First-principles data

- C₂₄H₂₂N₄O₈S₂ (P1̄, no. 2): r2SCAN+rVV10 mean Bader charge (C) 0.19 e, mean Bader charge (H) 0.25 e, mean Bader charge (O) -1.32 e, mean Bader charge (N) -1.44 e, mean Bader charge (S) 3.16 e